Calculated properties

r2SCAN+rVV10 predicts that Mg_3 on hydroxylated m-HfO2(-111) (2.3 terminal and 2.3 bridging OH groups per nm²) (unreacted with the surface) (remark: this method missed its lab check) has a heaped or upright minus flat-lying energy difference of 0.89 eV.
GGA-PBEsol predicts that a 4-atom Zn cluster on Cu(100) (unreacted with the surface) (remark: the same calculation in r2SCAN+rVV10 missed its lab check; a larger cell may hold a lower, longer shape) has a heaped or upright minus flat-lying energy difference of 1.13 eV.
r2SCAN+rVV10 predicts that a supported Bi_5 cluster on NH2- and NH-covered β-Si3N4(10-10) (4.5 and 4.5 per nm², respectively) (unreacted with the surface) (remark: this method missed its lab check) has a heaped or upright minus flat-lying energy difference of -1.25 eV.
r2SCAN+rVV10 predicts that a supported Fe cluster (5 atoms) on clean TiO2(110) in the rutile structure (unreacted with the surface) (remark: this method missed its lab check; depends on the slab's thickness) has a heaped or upright minus flat-lying energy difference of -0.53 eV.
r2SCAN+rVV10 gives a 2-atom Co cluster on α-cristobalite SiO2(101) with 4.9 Cl per nm² (unreacted with the surface) (remark: this method missed its lab check; rests on an intact structure that is metastable against reacting with the surface; the flat form may be barely stable, or a saddle) a heaped or upright minus flat-lying energy difference of 0.16 eV.
GGA-PBEsol predicts that a 4-atom Al cluster on the bare TaC(100) surface (unreacted with the surface) (remark: the same calculation in r2SCAN+rVV10 missed its lab check) has a heaped or upright minus flat-lying energy difference of 1.19 eV.
GGA-PBEsol predicts that Ru_6/m-WO3(001) (clean surface) (unreacted with the surface) (remark: the same calculation in r2SCAN+rVV10 missed its lab check; may include a change of the surface itself; the flat form isn't level) has a heaped or upright minus flat-lying energy difference of -3.18 eV.
GGA-PBEsol gives Mn_5 on O-terminated TiN(111), O filling every site of the next N layer (unreacted with the surface) (remark: the same calculation in r2SCAN+rVV10 missed its lab check; an idealized termination) a heaped or upright minus flat-lying energy difference of -0.27 eV.
GGA-PBEsol gives Bi4 cluster adsorbed on the bare WC(0001) surface with W termination (unreacted with the surface) (remark: the same calculation in r2SCAN+rVV10 missed its lab check; a larger cell may hold a lower, longer shape) a heaped or upright minus flat-lying energy difference of 2.63 eV.
r2SCAN+rVV10 predicts that the Au_3 cluster on Mo(110) with a 1/2 ML (2×1) O overlayer in threefold hollows (unreacted with the surface) (remark: this method missed its lab check) has a heaped or upright minus flat-lying energy difference of 0.80 eV.
GGA-PBEsol predicts that a 5-atom Mg cluster on Ru(0001) (unreacted with the surface) (remark: the same calculation in r2SCAN+rVV10 missed its lab check) has a heaped or upright minus flat-lying energy difference of 1.03 eV.
GGA-PBEsol gives a 3-atom Bi cluster on the bare, p(2×2)-reconstructed Si(100) surface with buckled dimers (unreacted with the surface) (remark: the same calculation in r2SCAN+rVV10 missed its lab check) a heaped or upright minus flat-lying energy difference of 1.16 eV.
GGA-PBEsol gives Re5 cluster on Pt(111) (unreacted with the surface) (remark: the same calculation in r2SCAN+rVV10 missed its lab check) a heaped or upright minus flat-lying energy difference of -0.43 eV.
r2SCAN+rVV10 gives a 4-atom Al cluster on the bare RuO2(110) surface (unreacted with the surface) (remark: this method missed its lab check; a larger cell may hold a lower, longer shape; rests on an intact structure that is metastable against reacting with the surface; the slab's magnetism may be an artefact) a heaped or upright minus flat-lying energy difference of 0.94 eV.
rev-vdW-DF2 predicts that a 6-atom Re cluster on bare wurtzite ZnO(10-10) (unreacted with the surface) (remark: the same calculation in r2SCAN+rVV10 missed its lab check; a larger cell may hold a lower, longer shape; rests on an intact structure that is metastable against reacting with the surface) has a heaped or upright minus flat-lying energy difference of -1.28 eV.
r2SCAN+rVV10 predicts that a 6-atom Al cluster on monolayer MoSe2 (unreacted with the surface) (remark: this method missed its lab check) has a heaped or upright minus flat-lying energy difference of -0.88 eV.
GGA-PBEsol gives a 5-atom Pd cluster on the bare TiC(100) surface (unreacted with the surface) (remark: the same calculation in r2SCAN+rVV10 missed its lab check) a heaped or upright minus flat-lying energy difference of 0.07 eV.
HSE06+D3(BJ)//r2SCAN+rVV10 gives Re2 cluster on freestanding monolayer MoS2 with one in 16 top S atoms missing (unreacted with the surface) (remark: the same calculation in r2SCAN+rVV10 missed its lab check; only one of the forms has an atom in the vacancy; rests on an intact structure that is metastable against reacting with the surface; the flat form isn't level) a heaped or upright minus flat-lying energy difference of 2.71 eV.
GGA-PBEsol gives a 4-atom Ti cluster on bare RuAl(110) (unreacted with the surface) (remark: the same calculation in r2SCAN+rVV10 missed its lab check) a heaped or upright minus flat-lying energy difference of 3.23 eV.
GGA-PBEsol gives the Pt_3 cluster on W(110) with a 1/2 ML (2×1) O overlayer in threefold hollows (unreacted with the surface) (remark: the same calculation in r2SCAN+rVV10 missed its lab check; rests on an intact structure that is metastable against reacting with the surface) a heaped or upright minus flat-lying energy difference of 1.99 eV.